First-principles data

Q: What does r²SCAN+D3(BJ)-ATM give for CuTi4Al5 (P4/mmm)?
A: The calculated VBM–CBM gap is 0.00 eV.

Task: estimate the HSEsol result for Sc2C (P-3m1) (-1.5% biaxial strain in the (0001) plane).
Answer: calculated VBM–CBM gap 0.00 eV

Task: estimate the M06 result for Cs4Au2AsP (Amm2) (-2.4% uniaxial strain along [100], other dimensions held).
Answer: calculated VBM–CBM gap 2.05 eV

Task: estimate the HSE06 hybrid DFT result for Mg3HgS3Se (Amm2).
Answer: calculated VBM–CBM gap 2.51 eV

Task: estimate the r2SCAN meta-GGA result for Nb3Ru4Ge4 (Immm).
Answer: calculated VBM–CBM gap 0.00 eV

Task: estimate the mBEEF result for Sc2NbMo3 (R-3m).
Answer: calculated VBM–CBM gap 0.00 eV

Q: What does HISS give for ZrNi6Zn (P-6m2) (on the lattice of TiNi6Zn)?
A: The calculated VBM–CBM gap is 0.00 eV.

Q: What does HSE06+D3(BJ) give for InSnSe (R-3m) (on the lattice of InSnTe)?
A: The calculated VBM–CBM gap is 0.00 eV.

Task: estimate the WC result for Pb2Cd4SSe5 (P3m1).
Answer: calculated VBM–CBM gap 0.64 eV

Q: What does HSE06+D3(BJ) give for C14H8S6 (P21/c) (remark: doubtful: the cell isn't fully relaxed)?
A: The calculated VBM–CBM gap is 1.77 eV.

Q: What does DFT (PBEsol) give for Cr4Mn2CAs (P-3m1)?
A: The calculated VBM–CBM gap is 0.00 eV.

Task: estimate the DFT-LDA result for CdPbSSe (R3m) (on the lattice of MgPbSSe).
Answer: calculated VBM–CBM gap 0.25 eV

Task: estimate the GW (G0W0 from PBE) result for InAlPAs (P3m1).
Answer: calculated VBM–CBM gap 1.90 eV

Task: estimate the GW (G0W0 from r²SCAN) result for Cs2SrSnGeSe4 (Cm).
Answer: calculated VBM–CBM gap 1.74 eV

Q: What does r2SCAN meta-GGA give for Pb2ZnS2Se (Cmc21)?
A: The calculated VBM–CBM gap is 1.24 eV.

Task: estimate the AM05 result for ZrFeNi6 (P4/mmm).
Answer: calculated VBM–CBM gap 0.00 eV

Q: What does HSE06+D3(BJ) give for C12H12Br2Cl2AuN2 (P-1) (+2.4% uniaxial strain along [100])?
A: The calculated VBM–CBM gap is 0.00 eV.

Task: estimate the r²SCAN+D3(BJ) result for CH5NSe2 (Pc) (at 4 GPa).
Answer: calculated VBM–CBM gap 0.82 eV

Task: estimate the PBEsol+DMFT result for TiCuAgF8 (P3m1) (at 16 GPa).
Answer: calculated VBM–CBM gap 0.00 eV

Task: estimate the HSE06 hybrid DFT result for cadmium aluminate (P21/m) (+2% biaxial strain in the (001) plane).
Answer: calculated VBM–CBM gap 4.18 eV

Task: estimate the MVS result for SrAgAsS4 (I-4) (on the lattice of BaAgAsS4).
Answer: calculated VBM–CBM gap 2.41 eV

Q: What does HSE06 hybrid DFT give for Ti2WAl2 (C2/m) (+1.2% biaxial strain in the (001) plane)?
A: The calculated VBM–CBM gap is 0.00 eV.

Q: What does HSE06 hybrid DFT give for Zr2Ir2Cu (C2/c) (remark: doubtful: it relaxed to a cell whose proportions differ from the given one's by over 8%)?
A: The calculated VBM–CBM gap is 0.00 eV.

Q: What does TPSS give for GaAl4P2As3 (R3m) (+5.4% shear strain between [11-20] and [0001])?
A: The calculated VBM–CBM gap is 1.07 eV.

Task: estimate the HSE06 hybrid DFT result for Pb2MgSnS4 (Pmm2) (on the lattice of Pb2CdSnS4).
Answer: calculated VBM–CBM gap 0.21 eV

Q: What does GW (G0W0 from r²SCAN) give for KLaZrTiO6 (F-43m)?
A: The calculated VBM–CBM gap is 3.87 eV.

Q: What does r2SCAN meta-GGA give for palladium metaarsenate (P-31m)?
A: The calculated VBM–CBM gap is 0.00 eV.

Task: estimate the r²SCAN+rVV10 result for MoSiO2 (P3m1) (at 4 GPa).
Answer: calculated VBM–CBM gap 0.00 eV

Task: estimate the DFT (PBEsol) result for Mg2RuH6 (Fm-3m).
Answer: calculated VBM–CBM gap 3.00 eV

Task: estimate the MN12-SX result for MgCd2Te3 (Cm) (Cm order).
Answer: calculated VBM–CBM gap 1.98 eV

Task: estimate the HSE06+D3(BJ) result for NbSeS (P-3m1) (P-3m1 order with 25% unlike pairs).
Answer: calculated VBM–CBM gap 0.00 eV

Task: estimate the HSE06 hybrid DFT result for Fe2CoPt2Ni (P4mm) (remark: doubtful: the cell isn't fully relaxed).
Answer: calculated VBM–CBM gap 0.00 eV